Li$_{2}$PdS$_{2}$ (Immm, orthorhombic) by DFT (r2SCAN) (remark: doubtful) => hole mass (harmonic mean over directions) 1.208 m_e
ordered AlAs$_{0.2}$Sb$_{0.8}$ (Imm2, orthorhombic) by DFT-PBEsol => hole mass (harmonic mean over directions) 0.300 m_e